First-principles data

Compound & Space group & Case & measured & Theory & Result \\
\hline
Gd3Al2 & P42/mnm, #136 & - & Gd3Al2 (phase not stated): saturation moment per atom = 4.26 μB & r²SCAN & largest atomic magnetic moment 7.75 Bohr magnetons; magnetisation μ0M 2.17 T; absolute spin polarisation at the Fermi level 29 % \\
BaBi2O4 & C2/m, #12 & - & - & r²SCAN & atomic volume 21 Å^3/atom \\
ThMnGa3 & P42/mmc & - & - & r²SCAN & enthalpy of formation -0.5 eV per atom \\
Zr4Re7Si6 & Im-3m, #229 & no spin & - & r²SCAN & bulk modulus 228 GPa \\